Crystal; Case; Theory; Remark; Mean ICOHP of the intact back bonds to N, O before the modification (surface Si bonded to 1 Cl of the added atoms) [eV]; Mean ICOHP of the intact back bonds to N, O after the modification (surface Si bonded to 1 Cl of the added atoms) [eV]
a-Si2N2O surface with 1.7 NH2, 3.4 OH and 3.4 NH per nm², after 6.8 HCl per nm² have adsorbed; 1.18 nm² cell; r²SCAN+rVV10; "a rebuilt layer, which a real surface needn't reach; from a provisional projection; one patch of a glass that a learned potential made; the starting surface has a lower form"; -8.31; -8.21